{"compound": "Si2Te3", "space_group": "P6122", "method": "r²SCAN+rVV10", "Λ at κ_cum/κ_L = 0.5 (r2SCAN phonon BTE, 300 K) [nm]": 15.7, "four-phonon scattering fraction for heat-carrying modes at room temperature from the Boltzmann transport equation with r2SCAN [%]": 17.0}
{"compound": "NiO", "space_group": "Fm-3m", "system": "temperature: 300, mass of: O, mass: 4.0", "method": "Boltzmann equation in the hybrid HSE06, with O's mass set to 4", "remark": "without scattering by spins", "κ_ph,b (300 K, HSE06 BTE, modified mass for one atomic species) [W/mK]": 84.98, "c-axis κ_L at room temperature (HSE06, phonon BTE, one element's mass modified) [W/mK]": 84.98}
{"compound": "BiGaO3", "space_group": "R3c", "method": "r²SCAN", "hydrostatic charge constant (d_h) [pC/N]": 27.6, "minimum principal strain per unit electric field along the polar axis [pC/N]": 5.5, "highest piezoelectric charge constant in shear [pC/N]": 373.3, "largest squared coupling factor of the thickness-shear mode [%]": 74.4}
{"compound": "KCu3AuTe2", "space_group": "P4/nmm", "method": "r²SCAN", "bulk elastic modulus [GPa]": 38}